Simulation summary

| compound | symmetry | case | method | ballistic conductance per area (across the (0001) plane) [×10¹⁵ S/m²] | ballistic conductance per area (across the (10-10) plane) [×10¹⁵ S/m²] | ballistic conductance per area (across the (11-20) plane) [×10¹⁵ S/m²] | ballistic conductance per area (across the (10-11) plane) [×10¹⁵ S/m²] |
|---|---|---|---|---|---|---|---|
| lanthanum titanium germanide (LaTiGe3) | P6_3/mmc | at the r2SCAN equilibrium geometry | LAK | 0.243 | 0.230 | 0.233 | 0.227 |